Computed values

formula  symmetry  system  functional  remark  ¹⁷O quadrupolar coupling constant CQ [MHz]  atomic spin population (Voronoi partitioning) [electrons]
polar orthorhombic HfO2  No. 29  La_Hf, charge +2, spin 3/2, about C1 symmetry, nucleus: O with 3 Hf at 2.08 to 2.30 Å and 1 O at 2.26 Å, 2.79 Å from the atom with the most spin  r2SCAN on HSE06 geometries  a lower, rearranged state exists; the ground state is unsure; the defect's images may have set the spin's place; the electron may be partly the host's own  -7.31  0.463
α-Al2O3  No. 167  N_O-Si_Al complex, charge -1, spin 1/2, about C1 symmetry, nucleus: O with 3 Al at 1.79 to 1.91 Å, 2.37 Å from the atom with the most spin  r2SCAN on HSE06 geometries  this charge is never the stable one  2.57  0.072